According to ωB97X-D3(BJ), the gas-phase proton-transfer reaction NbCl4I + HI → NbCl3I2 + HCl has a length of the reacting Nb–Cl bond in the first reactant of 2.30 angstrom, a Mayer bond index for the Nb-Cl bond that reacts in the first reactant of 1.15, a Hirshfeld stockholder charge of the first reactant's niobium atom of 0.68 e, a reacting H-I bond distance in reactant 2 of 1.61 angstrom and a H-I Mayer BO (reacting bond, reactant 2) of 0.99.
At the ωB97X-D3(BJ) level, the gas-phase protolysis Nb(OH)3Cl2 + H2O → Nb(OH)4Cl + HCl shows a length of the reacting Nb–Cl bond in the first reactant of 2.39 angstrom, a Mayer bond index for the Nb-Cl bond that reacts in the first reactant of 0.88, a Hirshfeld stockholder charge of the first reactant's niobium atom of 0.92 e, a reacting H-O bond distance in reactant 2 of 0.96 angstrom and a H-O Mayer BO (reacting bond, reactant 2) of 1.00.
At the ωB97X-D3(BJ) level, the gas-phase protolysis NbH3Cp2 + HCl → NbH3CpCl + CpH shows an interatomic distance R(Nb-Cl) of the newly created bond in the first product of 2.30 angstrom, a Nb-Cl Mayer BO (bond formed, product 1) of 1.00, a Nb Hirshfeld charge (first product) of 0.51 e, a d(H–C) of the new bond in the second product of 1.11 angstrom and a Mayer bond index for the H-C bond formed in the second product of 0.92.